| compound | space group | method | remark | largest local moment [μB] | magnetisation μ$_{0M}$ [T] | absolute value of the spin polarization at E$_F$ [%] |
|---|---|---|---|---|---|---|
| orthorhombic Rh$_2$Sr$_3$O$_7$ | Pbcn, #60 | r2SCAN | the magnetic order is undecided | 0.52 | 0.15 | 100 |